{"formula": "RuCrO4", "sg": "Cmmm", "case": "(100) surface, 12.6 Å film", "xc": "r²SCAN+rVV10", "remark": "doubtful", "density of states within about 0.2 eV of the Fermi level [states/eV per atom]": 0.316, "spin polarisation near the Fermi level [%]": 64.07, "largest spin moment on one atom [μB]": 2.171}
{"formula": "Zn₃Zr", "sg": "P6₃/mmc", "case": "(0001) face, thickness t = 6.5 Å", "xc": "PBEsol", "remark": "doubtful", "density of states within about 0.2 eV of the Fermi level [states/eV per atom]": 0.660}
{"formula": "F₂RuY₂", "sg": "I4/mmm", "case": "(1 0 0) face, thickness t = 7.0 Å", "xc": "PBEsol", "density of states within about 0.2 eV of the Fermi level [states/eV per atom]": 0.184}
{"formula": "Ag₂LaZn₂", "case": "(100) slab, ~8 Å thick, indexed on the ordered crystal's axes, outermost Ag replaced by Cu", "xc": "PBEsol", "remark": "doubtful", "density of states within about 0.2 eV of the Fermi level [states/eV per atom]": 0.623}
{"formula": "PtTa₂", "sg": "I4/mmm", "xc": "TM", "density of states within about 0.2 eV of the Fermi level [states/eV per atom]": 0.976, "mean Fermi velocity [10⁵ m/s]": 3.819}
{"formula": "Rh₂Ta₃V₃", "sg": "R32", "case": "(101̄0) face, thickness t = 6.0 Å", "xc": "r2SCAN", "density of states within about 0.2 eV of the Fermi level [states/eV per atom]": 1.175}
{"formula": "Rh5Pt2", "sg": "I4/mmm", "case": "(100) surface, 5.4 Å film", "xc": "HSE06", "remark": "doubtful: the cells may differ in a second way, such as a distortion that only some of them made, so their differences needn't come from the stated change", "density of states within about 0.2 eV of the Fermi level [states/eV per atom]": 1.043}
{"formula": "V₃W", "sg": "Fm3̄m", "case": "(1 1 0) face, thickness t = 6.4 Å", "xc": "LDA+SOC", "density of states within about 0.2 eV of the Fermi level [states/eV per atom]": 1.327}
{"formula": "CHf₂Sb", "sg": "P6₃/mmc", "xc": "BEEF-vdW", "density of states within about 0.2 eV of the Fermi level [states/eV per atom]": 0.471}
{"formula": "Nb₆RhW", "sg": "I4/mmm", "case": "(1 0 0) face, thickness t = 11.4 Å", "xc": "HSE12", "density of states within about 0.2 eV of the Fermi level [states/eV per atom]": 0.699}
{"formula": "Mo2CoNi2Si4", "sg": "P-3m1", "case": "(11-20) surface, 3.8 Å film", "xc": "HSE06", "density of states within about 0.2 eV of the Fermi level [states/eV per atom]": 0.411}
{"formula": "IrRh₃", "sg": "Pmmm", "case": "(1 1 0) face, thickness t = 6.6 Å", "xc": "HSE06", "density of states within about 0.2 eV of the Fermi level [states/eV per atom]": 0.835}
{"formula": "OZn₂Zr₃", "sg": "P4₁32", "case": "(0 0 1) face, thickness t = 3.6 Å", "xc": "PBEsol", "density of states within about 0.2 eV of the Fermi level [states/eV per atom]": 1.054}
{"formula": "Fe₄RuZr₅", "sg": "P4/mmm", "case": "(1 0 1) face, thickness t = 6.2 Å", "xc": "r2SCAN", "density of states within about 0.2 eV of the Fermi level [states/eV per atom]": 0.780, "spin polarisation near the Fermi level [%]": -31.61, "largest spin moment on one atom [μB]": 2.966}
{"formula": "BiNb₅", "sg": "Cmmm", "xc": "HSE06", "density of states within about 0.2 eV of the Fermi level [states/eV per atom]": 0.563}
{"formula": "Ag₄AuBa₅", "sg": "P4/mmm", "case": "(1 1 0) face, thickness t = 8.5 Å", "xc": "PBEsol", "density of states within about 0.2 eV of the Fermi level [states/eV per atom]": 0.954}